DFT results

When the (10-11) surface of AlB2-type TaB2 (space group P6/mmm) is calculated with r²SCAN, the r2SCAN molecular adsorption energy of H2O is -0.78 eV.
When the (102) surface of Pd4Se (space group P-421c) is calculated with r²SCAN, the r2SCAN molecular adsorption energy of H2O is -0.63 eV.
When an YCoGa5(112) slab (space group P4/mmm, #123) is calculated with r²SCAN, the r2SCAN molecular adsorption energy of H2O is -0.85 eV.
We ran r²SCAN on the (110) surface of Cu5Au4 (space group I4/mmm) and found that its r2SCAN molecular adsorption energy of H2O is -0.38 eV.